Computed values

PBE predicts that KCo2Hg9 in P6/mmm (+2% uniaxial strain along [1-100]) has a net magnetic moment of 0.20 μB/atom. PBE gives Co₃La₂ in Cmce (under biaxial strain of +1% in the (001) plane) a net magnetic moment of 0.38 μB/atom. PW91 predicts that VLi₈O₆ in R3̄ (under biaxial strain of +2.25% in the (0001) plane, other dimensions fixed) has a net magnetic moment of 0.07 μB/atom. MS2 gives CuCo in R3̄m (+1.5% strain along [112̄0], no Poisson relaxation) a net magnetic moment of 0.88 μB/atom.